rev-vdW-DF2//r2SCAN+rVV10 run on α-cristobalite SiO2(101) surface with a single-silanol density of 4.9 nm⁻², reaction O-VCl3* + H2O + H2O → O-VCl2(OH)* + HCl + H2O (co-reactant's ligand exchange; following O-H* + VCl4 → O-VCl3* + HCl; the grafted V is bonded to one O and one OH of the surface), slab model with a 1.63 nm² lateral cell (remark: not checked against measurements) finished: co-adsorption energy of both molecules before reaction, negative if bound = -1.46 eV, reaction energy from separated reactants to separated products = 0.04 eV, reaction energy from separated reactants to adsorbed products, before desorption = -0.70 eV, energy required to desorb both gaseous products = 0.74 eV
r2SCAN+rVV10 run on Si3N4(0001) (β phase) covered by NH2 at 6.0 per nm² and NH at 6.0 per nm², etch step (*N)2Si(OH)2 + H2O(g) + NH3(g) → (*N)Si(OH)3 + *NH + NH3(g) (H2O breaking the Si-N back bond, with NH3 as the proton's relay; once the site has reacted with 1 H2O; the site also has a dative bond to *NH2), periodic surface cell, 1.50 nm² in area (remark: not checked against measurements) finished: co-adsorption energy of both molecules before reaction (negative if bound) = -1.02 eV